## an O dangling bond (backed by one Hf) near the interface of amorphous HfO2 on monolayer WSe2, 1.2 Å into the amorphous HfO2 from interface 1, total charge 0, reaction: O-H + H′2 → O-H′ + HH′
RPBE results
remark: one path at one site in one model; more than one step, with one saddle converged; not checked against measurements
energy of the transition state with respect to a lone neutral passivated site and a free H<sub>2</sub> molecule: 1.29 eV

## theta-Al2O3 (C2/m), N on O's site next to a vacancy of Al, charge +3, at a 3-fold site of O, Cs symmetry
PBEsol at r2SCAN's lattice results
average distance between the defect N atom and 3 neighboring O atoms: 1.339 Å

## near-interface N vacancy in Si<sub>3</sub>N<sub>4</sub>/Si(001), at a depth of 0.2 Å in amorphous Si<sub>3</sub>N<sub>4</sub> from interface 2, 3-fold coordinated by Si
HSE06 hybrid DFT results
remark: one site in one model; a nearby site is lower; a lower state of another sort isn't counted; this method missed its lab check
trap energy E<sub>T</sub> − E<sub>V</sub> for the +1/0 transition, with respect to the a-Si<sub>3</sub>N<sub>4</sub> valence band: 2.08 eV
separation between the amorphous Si<sub>3</sub>N<sub>4</sub> conduction-band edge and the +1/0 trap level, E<sub>C</sub> − E<sub>t</sub>: 2.37 eV

## amorphous In-Ga-Zn oxide (In:Ga:Zn = 1:3:2), In atom (bonded to 5 O; 2.66 Å from the defect) at interstitial H (charge +1; as a hydroxyl; nearest metals Zn at 2.4 Å, Zn at 2.5 Å, Ga at 2.6 Å, Zn at 2.7 Å and In at 2.7 Å)
LAK on r2SCAN geometries results
remark: such values missed their lab check, which had only other elements; a learned potential made the glass
¹¹⁵In quadrupolar coupling constant C_Q: -269 MHz

## rhodium (Fm-3m), P substitutional
r2SCAN + defect scattering theory results
specific residual resistivity (dilute limit): 3.74 μΩ cm per at.%

## clean Si(001)-2×1 at an in-plane strain of +3.0%, reaction Te (adatom) + Si (top layer) → Te (top layer) + Si (adatom) (an adatom's exchange into the top layer), surface supercell of 2.51 nm²
rev-vdW-DF2//r2SCAN+rVV10 results
remark: not checked against measurements; a bare dimer is flat rather than buckled in some state; its electronic state is in doubt; on this stretched face a flat dimer may be lower
E<sub>a</sub> (relative to the path's starting point): 1.19 eV
reverse activation energy: 1.36 eV
energetic span of the reaction path (largest rise from any state to a later one): 1.85 eV

## reaction Rh(acac)* → Rh(CH3C(O)CC(CH3)O)* + H* on Al/Rh-terminated RhAl(110), acac: acetylacetonate
harmonic transition-state theory on optB88-vdW//rev-vdW-DF2 results
remark: the same calculation in rev-vdW-DF2 missed its lab check on barriers
log10 k<sub>f</sub>(200 °C) in s⁻¹: 6.0
log10 k<sub>f</sub>(300 °C) in s⁻¹: 7.2
log10 k<sub>f</sub>(400 °C) in s⁻¹: 8.1
log₁₀(k_−1/s⁻¹), reverse step, per site with θ = 1 for each reacting adsorbate, T = 300 °C: 7.2

## surface reaction chain-C6(ads) → 2 CCC(ads) on Ru(10-15), chain-C6: a chain of bare carbon atoms
harmonic transition-state theory on rev-vdW-DF2 results
remark: this method missed its lab check on barriers
log10 k<sub>f</sub>(200 °C) in s⁻¹: 2.4
log10 k<sub>f</sub>(300 °C) in s⁻¹: 4.3
log10 k<sub>f</sub>(400 °C) in s⁻¹: 5.6
log₁₀(k_−1/s⁻¹), reverse step, per site with θ = 1 for each reacting adsorbate, T = 300 °C: 3.7

## amorphous In-Ga-Zn oxide (In:Ga:Zn = 3:2:1), In atom (bonded to 5 O; to 6 O without the defect; 2.85 Å from the defect) at interstitial H (charge +1; as a hydroxyl; nearest metals Zn at 2.4 Å, Ga at 2.5 Å, In at 2.6 Å, In at 2.9 Å and Ga at 3.0 Å)
r2SCAN meta-GGA results
remark: not checked against measurements; a learned potential made the glass; without the cell's charged background, about 0.2 eV higher per unit of positive charge; with the core hole its sign may differ
initial-state ΔBE(In 1s) vs. the In mean in the defect-free film: 0.07 eV
initial-state ΔBE(In 1s) vs. the same atom without the defect: 0.17 eV

## amorphous phase of In-Ga-Zn-O with 1:4:1 cation stoichiometry, Ga atom (with a share of the trapped electrons; neighbours O at 1.92, 1.94 and 1.96 Å; nearest metal In at 2.74 Å; 1.7 Å from the defect) at an O vacancy holding one H (charge -1; as H on metal; the missing O was bonded to 1 In and 2 Ga; nearest metals Ga at 1.7 Å, In at 1.8 Å, Ga at 2.3 Å, Ga at 3.2 Å and Ga at 3.3 Å)
LAK ΔSCF on r2SCAN geometries results
remark: not checked against measurements; a learned potential made the glass; metals trap two of the electrons, and in HSE06 such forms are almost never as stable as charge +1; without the cell's charged background, about 0.2 eV higher per unit of positive charge
Ga 2p core-level binding energy shift relative to the Ga average in the defect-free film: -0.58 eV

## bare C54-TiSi2(001), reaction HfCl4 → HfCl3* + Cl* at a full inhibitor layer of acetylacetone (enol) (bound by Hacac → C5H7O2* + H*; 2.6 per nm²), less one molecule per cell,, 1.57 nm² cell
rev-vdW-DF2//r2SCAN+rVV10 results
remark: not checked against measurements; from a constrained structure, not a true saddle; the slab has a lower form
apparent activation energy relative to the separated reactants: -2.44 eV
transition-state energy relative to the adsorbed state: 0.36 eV
E<sub>TS</sub>(inhibited) − E<sub>TS</sub>(uninhibited), each at its best site: 0.78 eV

## 5-layer stack of WSe2 in AbA BcB AbA BaB CbC stacking, site order: bottom to top, uppercase = anion
r2SCAN+rVV10 results
remark: not checked against measurements
E<sub>C</sub> − E<sub>vac</sub>,top at 0.53 of the Γ→K path: -3.772 eV
layer-resolved CBM weight (layer 1, numbered bottom to top): 5 %
layer-resolved CBM weight (layer 2, numbered bottom to top): 14 %
layer-resolved CBM weight (layer 3, numbered bottom to top): 34 %
layer-resolved CBM weight (layer 4, numbered bottom to top): 33 %
layer-resolved CBM weight (layer 5, numbered bottom to top): 15 %

## isolated slab with 6 metal-atom layers built from bulk ferroelectric Pca21 HfO<sub>2</sub> in the (010) orientation, polar axis: c, surface substitution: one O by 2 F, substitutions per face: 2, cell area: 26 Å²
r2SCAN+rVV10 results
remark: not checked against measurements
surface stress f along the 5.04 Å cell axis (f > 0 for tension): 0.93 N/m
surface stress ⊥ 5.04 Å cell edge (+ tensile, − compressive): 2.17 N/m
magnitude of the surface shear stress along the 5.04 Å cell edge: 0.00 N/m

## amorphous SiO<sub>2</sub> film surface with an areal OH density of 4.1/nm², reaction O-H* + MoO2Cl2 → O-MoO2Cl* + HCl at a full inhibitor layer of 1,3-diisopropylimidazol-2-ylidene (bound by IiPr + H* → C9H17N2*; 0.7 per nm²), cell footprint 1.45 nm², gas pressure set to 10 Pa
transition-state theory on r2SCAN+rVV10 results
remark: not checked against measurements; from a constrained structure, not a true saddle; one patch of a glass that a learned potential made; the slab has a lower form; with estimated vibrations
lg(r<sub>net</sub> / s⁻¹) per site, competing pathways excluded, T = 250 °C: 3.9
lg(r<sub>net</sub> / s⁻¹) per site, competing pathways excluded, T = 400 °C: 3.9
lg(r<sub>net</sub> / s⁻¹) per site, competing pathways excluded, T = 550 °C: 3.4

## first transition state in the aqueous cleavage of the Si-N bond of Si(NH2)2-NH in the ring Si(NH2)2NH(SiH2NH)3 (a cluster model of silicon nitride) by HF, 3 further explicit waters, etchant at 1 mol/L, associative path; at this point: Si-F forms
ωB97M-V/SMD//B3LYP-D4 results
Si-N Wiberg bond order (bond to the leaving group): 0.80
charge of the central Si in Knizia's intrinsic atomic orbital scheme: 1.74 e
IAO charge on the leaving N: -1.17 e
Wiberg bond index (WBI) for the incipient Si–F bond: 0.17

## pair of neutral Sn and Hf atoms in vacuum, for the lowest state found, signed by the polarity of the hafnium end
scalar-relativistic r2SCAN results
μ(R = 0.9 Å): 4.54 D
μ(R = 1 Å): 6.20 D
μ(R = 1.1 Å): 6.22 D
μ(R = 1.2 Å): 5.97 D
μ(R = 1.3 Å): 3.55 D
μ(R = 1.4 Å): 3.36 D